The nearest metal to an H on metal at an O vacancy holding two H (charge 0) in a-InGaZnO4 (low density, 4.75 g/cc) was studied in LAK on r²SCAN geometries (remark: such values missed their lab check, which had only other elements; a learned potential made the glass), where its size of the quadrupole coupling C_Q of ¹¹⁵In (mean over 5 sites where that is In) equals 315 MHz, its size of the quadrupole coupling C_Q of ¹¹⁵In (lowest of 5 sites where that is In) equals 189 MHz, its size of the quadrupole coupling C_Q of ¹¹⁵In (highest of 5 sites where that is In) equals 467 MHz and its scatter (1σ) of the size of the quadrupole coupling C_Q of ¹¹⁵In (over 5 sites where that is In) equals 133 MHz.